compound & space group & case & theory & remark & initial-state S 2p binding-energy shift from the perfect crystal (one atom 2.5 Å from the defect's centre) [eV] & initial-state Mo 3d binding-energy shift from the perfect crystal (mean over 2 atoms 2.5 Å from the defect's centre) [eV] & initial-state S 2p binding-energy shift from the perfect crystal (mean over 2 atoms 2.6 Å from the defect's centre) [eV] & initial-state S 2p binding-energy shift from the perfect crystal (mean over 2 atoms 3.4 Å from the defect's centre, the lower in value of 2 sorts there) [eV] & initial-state S 2p binding-energy shift from the perfect crystal (mean over 2 atoms 3.4 Å from the defect's centre, the higher in value of 2 sorts there) [eV] & initial-state Mo 3d binding-energy shift from the perfect crystal (one atom 3.4 Å from the defect's centre) [eV] \\
\hline
2H-MoS2 & P63/mmc & Nb on Mo's site next to P on S's site, 2H polytype, at the measured lattice, charge 0 & DFT (r2SCAN) & such values missed their lab check, which had only other elements & -0.52 & -0.47 & -0.38 & -0.45 & -0.17 & -0.21 \\